First-principles data

formula  symmetry  method  remark  density of states within about 0.4 eV of the Fermi level [states/eV per atom]
Sc₄CoRh₅Sn₄ intermetallic  No. 6  HSE06 hybrid DFT  doubtful: the average over energy may be far from the value at the Fermi level itself, and can even change the other way  0.314